First-principles data

With one-shot HSE06 on r²SCAN+rVV10 orbitals and geometries, we obtain for an unsupported 6-cation-layer Hf0.5Zr0.5O2 (001) slab cleaved from the tetragonal P42/nmc phase (indexed on a 3.6 × 3.6 × 5.2 Å cell, Hf and Zr in alternate planes, at +3% biaxial strain, bare, held to its symmetry) (remark: not checked against measurements) an energy of the bulk counterpart under the same strain above the strain-free bulk P21/c phase of 241.0 meV per cation. Calculations on gaseous Ti(O)H2 (name: dihydridooxotitanium) with ωB97X-D3(BJ) yield a harmonic wave number ν̃ of vibration 1 of 6 in order of increasing energy of 394 cm⁻¹, a harmonic wave number ν̃ of vibration 2 of 6 in order of increasing energy of 537 cm⁻¹, a harmonic wave number ν̃ of vibration 3 of 6 in order of increasing energy of 648 cm⁻¹, a harmonic wave number ν̃ of vibration 4 of 6 in order of increasing energy of 1136 cm⁻¹, a harmonic wave number ν̃ of vibration 5 of 6 in order of increasing energy of 1719 cm⁻¹ and a harmonic wave number ν̃ of vibration 6 of 6 in order of increasing energy of 1773 cm⁻¹. With ωB97M-V//ωB97X-D3(BJ), we obtain for the reaction Pd(OAc)(g) + e⁻ → Pd⁻(g) + OAc(g) (remark: not checked against measurements) an Eth (thermochemical, 0 K) of 2.60 eV. Calculations on the gas-phase dissociative ionization e⁻ + Sr(OH) → Sr⁺ + OH + 2 e⁻ with r²SCAN-D4//ωB97X-D3(BJ) (remark: not checked against measurements) yield an Eth (thermochemical, 0 K) of 9.75 eV.